DFT results

The reaction [C6H5FN]* + HfCl4 → Cl* + [C6H5FN]HfCl3 at a full inhibitor layer of FC6H4NH2 (bound by FC6H4NH2 + OH* → C6H5NF* + H2O; 3.3 per nm²) on amorphous HfO2 with 6.7 OH per nm² (1.19 nm² cell) was studied in rev-vdW-DF2//r2SCAN+rVV10 (remark: not checked against measurements; one patch of a glass that a learned potential made), where its reaction energy (from the separated reactants to the separated products) equals 0.02 eV.